According to MACE-MPA-0 (machine-learned potential), K2AcLaSe4 (space group P2/m) has a formation energy of -1.8 eV per atom.
According to PET-MAD-S 1.6 (machine-learned potential), GaPt2Sc (space group P63/mmc, No. 194) has a formation energy of -1.1 eV per atom.
At the SG4 level, BaAl4GeSi2 (space group P4/mmm) shows a formation energy of -0.1 eV per atom.
At the AM05 level, Ba3CdSb4Zn (space group Cm, No. 8) shows a formation energy of -0.8 eV per atom.
At the HSE06 level, ordered Sr0.5Ca0.5Rh2Sn2 (space group Cmmm, No. 65) shows a formation energy of -0.7 eV per atom.
At the optB88-vdW level, Al4As4HgSe (space group R3m, No. 160) (remark: doubtful: it includes the strain energy of another functional's geometry) shows a formation energy of -0.5 eV per atom.
According to r2SCAN, Au3RbSi (space group R3m, No. 160) has a formation energy of -0.3 eV per atom.
According to r2SCAN, Al2Se4Zn (space group P-42m, No. 111) has a formation energy of -1.0 eV per atom.
At the MACE-MPA-0 (machine-learned potential) level, Pt2YZn3 (space group Imm2, No. 44) shows a formation energy of -0.7 eV per atom.
According to WC, cubic spinel Zn2GeO4 (space group Fd-3m) has a formation energy of -1.7 eV per atom.
According to vdW-DF3-opt2, CN2Ta6 (space group P312, No. 149) has a formation energy of -0.9 eV per atom.
According to r2SCAN, ordered Zr2As0.25P0.75 (space group I4mm, No. 107) has a formation energy of -1.1 eV per atom.
According to r2SCAN, AlAs5BGa3 (space group R3m, No. 160) has a formation energy of -0.3 eV per atom.
According to r2SCAN, As4In6PSb (space group P3m1, No. 156) has a formation energy of -0.3 eV per atom.
According to LDA, AlSi2Y2 (space group Immm, No. 71) has a formation energy of -0.8 eV per atom.
According to MS2, AuN2Ti3 (space group P63/mmc, No. 194) (remark: doubtful: it includes the strain energy of another functional's geometry) has a formation energy of -1.4 eV per atom.
At the AM05 level, Co5Ni (space group P4/mmm, No. 123) shows a formation energy of 0.0 eV per atom.
At the PBEsol level, AlAu4Cu (space group Cmmm, No. 65) shows a formation energy of -0.2 eV per atom.
Measurements on PbO2 (P42/mnm) find a formation enthalpy of -66.3 kcal/mol (298 K). According to MS1, PbO2 (space group Fm-3m) has a formation energy of -0.7 eV per atom.
At the MACE-MPA-0+D3(BJ) (machine-learned potential) level, AlIn2O6Sc (space group C2/m, No. 12) shows a formation energy of -2.6 eV per atom.
Experimentally, Cr2N (P-31m) has a formation enthalpy of -125.5 kJ/mol (hexagonal, 298 K). At the PET-OMat-S (machine-learned potential) level, hexagonal Cr2N shows a formation energy of -0.4 eV per atom.
According to r2SCAN+rVV10, IrO4Rb4 (space group C2/m, No. 12) has a formation energy of -1.4 eV per atom.
According to OFR2, Al4SrY (space group I-4m2, No. 119) has a formation energy of -0.3 eV per atom.
At the PBEsol level, Ca2AgPt3 (space group R-3m) shows a formation energy of -0.7 eV per atom.
At the PET-MAD-S 1.6 (machine-learned potential) level, AgI6K2Y (space group R3, No. 146) shows a formation energy of -1.5 eV per atom.
According to rev-vdW-DF2, Ag4Sb2Sr (space group R-3m, No. 166) has a formation energy of -0.3 eV per atom.
At the LAK level, HfN3NbTi (space group I4mm, No. 107) (remark: doubtful: it includes the strain energy of another functional's geometry) shows a formation energy of -1.5 eV per atom.
According to r2SCAN, AlBIr4Mg4 (space group C2/m, No. 12) has a formation energy of -0.5 eV per atom.
At the LDA level, Zr3N4 (space group Pnma) (remark: doubtful: it includes the strain energy of another functional's geometry) shows a formation energy of -1.9 eV per atom.
According to LDA, AsO3Sc (space group R3m, No. 160) has a formation energy of -2.6 eV per atom.
According to PBEsol, Cs2O8PbSe2 (space group R-3m, No. 166) has a formation energy of -1.3 eV per atom.
At the PET-OMat-S (machine-learned potential) level, Na2Ta2SeS3 (space group P3m1) shows a formation energy of -1.1 eV per atom.